DFT results

Task: estimate the DFT-HSE06 result for Ni2F5 [C2/m].
Answer: maximum absolute site-projected moment within Ni spheres 1.72 μB and maximum absolute site-projected moment within F spheres 0.11 μB

Q: What does r2SCAN+rVV10 give for Cl8 Cs6 Sn1 [R-3, no. 148]?
A: The in-plane (ab) electron effective mass is 2.3 m0 and the effective electron mass in the c direction is 8.7 m0.

Q: What does DFT-r2SCAN give for Cr1 Cu1 Hf1 S4 [Imma, no. 74]?
A: The copper electric field gradient (Vzz) is -2.11 ×10²¹ V/m², the EFG asymmetry (Cu) is 0.78, the magnitude of the Cu quadrupole coupling constant is 11.2 MHz, the maximum copper nuclear quadrupole resonance (NQR) frequency is 6.15 MHz, the chromium electric field gradient (Vzz) is -1.15 ×10²¹ V/m² and the EFG asymmetry (Cr) is 0.74.

Task: estimate the DFT-r2SCAN result for As1 Cu1 Hf2 [P2_1/m, no. 11].
Answer: CIELAB lightness 70, redness (a*) 1, CIELAB b* -1 and chroma C* 1

Q: What does DFT-r2SCAN give for Co2 La4 Mg3 [P2/m, no. 10]?
A: The single-crystal elastic constant C44 is 28.1 GPa, the single-crystal elastic constant C55 is 22.7 GPa, the single-crystal elastic constant C66 is 22.5 GPa, the single-crystal elastic constant C15 is 4.0 GPa, the single-crystal elastic constant C25 is 0.7 GPa and the single-crystal elastic constant C35 is -2.3 GPa.

Task: estimate the r2SCAN+rVV10 result for In1 Sb2 Se1 [Pm, no. 6].
Answer: formation energy per atom -0.24 eV/atom

Task: estimate the DFT-r2SCAN result for Ag4 Ba2 Ge1 Sn3 [P-4m2, no. 115].
Answer: N(EF) 0.45 per eV per atom

Q: What does DFT-r2SCAN give for Al3 Ga1 Sr1 [I4mm, no. 107]?
A: The N(EF) is 0.27 per eV per atom.

Task: estimate the DFT-r2SCAN result for Ta5W4Cu [P4/mmm].
Answer: average volume of tantalum atoms by Bader partitioning 14.9 Å^3, average volume of tungsten atoms by Bader partitioning 18.9 Å^3 and average volume of copper atoms by Bader partitioning 14.7 Å^3

Q: What does DFT-HSE06 give for barium cadmium niobate (Ba3CdNb2O9) [P-3m1, no. 164]?
A: The calculated smallest direct band-gap energy Eg,dir is 4.62 eV and the calculated energy gap including spin-orbit interaction is 4.46 eV.

Task: estimate the DFT-r2SCAN result for Tm2ZnS4 [Pnma].
Answer: mean Bader charge on thulium atoms 2.02 e, mean Bader charge on zinc atoms 0.95 e and mean Bader charge on sulfur atoms -1.25 e

Task: estimate the r2SCAN+rVV10 result for C8H7BrO2 [P21].
Answer: formation energy per atom -0.21 eV/atom

Q: What does r2SCAN+rVV10 give for Rb2ZnI4 [P21/m]?
A: The me* is 0.47 m0.

Task: estimate the DFT-r2SCAN result for La1 Na1 Nb2 O7 [I-4m2, no. 119].
Answer: V/N 14.7 Å^3/atom

Q: What does r2SCAN+rVV10 give for C14H22N2Sn [Cmcm, no. 63]?
A: The VB1–VB2 splitting is 0.00 eV.

Task: estimate the DFT-r2SCAN result for Ce1 Li2 Pu1 Se4 [P2/m, no. 10].
Answer: formation energy per atom -1.84 eV/atom